r²SCAN run on K on an AlP(001) substrate finished: interface energy = 0.33 J/m²
r²SCAN run on RhSi on a Si(110) substrate, with Cl segregation finished: interface energy = 0.98 J/m²
r²SCAN run on Hf2Cu on a GaN(000-1) substrate finished: interface energy = -1.10 J/m²
r²SCAN run on Ni2Si on a Si(100) substrate, with H segregation finished: interface energy = 1.14 J/m²
r²SCAN run on Pd2Ga on an InGaAs2(110) substrate finished: interface energy = 0.68 J/m²
r²SCAN run on VSi2 on a CdZnTe2(001) substrate finished: interface energy = 1.51 J/m²
r²SCAN run on HfSi on a Si(110) substrate, with Ge segregation finished: interface energy = 1.42 J/m²
r²SCAN run on MgIr2 on an AlN(0001) substrate finished: interface energy = 1.71 J/m²
r²SCAN run on Lu5Si3 on a Si(100) substrate, with Sb segregation finished: interface energy = 0.82 J/m²
r²SCAN run on YPt3 on a H-terminated diamond(110) substrate finished: interface energy = 0.43 J/m²
r²SCAN run on V3Si on Si(110), with segregated Zn finished: interface energy = 0.76 J/m²
r²SCAN run on NiSi on an InGaP2(001) substrate finished: interface energy = 1.10 J/m²